We ran r2SCAN on substitutional F at the O site in amorphous InGaZnO₄ quenched at 3 K/ps (at an O site originally bonded to Ga at 1.84 Å, In at 2.06 Å, In at 2.12 Å) (remark: a learned potential made the glass; not checked against measurements; one site in one model) and found that its O vacancy filling energy relative to ½F₂ (q = 0 empty, q = +1 filled, EF at the CBM, negative if exothermic) is -4.59 eV and its O vacancy filling energy relative to ½F₂ (q = +2 empty, q = +1 filled, EF at the CBM, negative if exothermic) is -4.28 eV.